We ran our DFT code (r²SCAN) on Nb-doped (10^20.6 cm⁻³) WS$_{2}$ alloyed with 20% MoS$_{2}$ and grown at 1000 °C with an anion share of 0.3 (remark: in holes, at the solubility limit) and found that its log₁₀ of the upper limit on doping in cm⁻³ is 20.48. When GaAs with 25% AlAs, doped with 10^18.6 cm⁻³ Zn and 10^17.55 cm⁻³ Te, grown at 400 °C with anion share 1 and 10^−1 bar of hydrogen, annealed at 400 °C is calculated with VASP (PBEsol) (remark: in holes, at the solubility limit), the log₁₀ of the upper limit on doping in cm⁻³ is 19.86.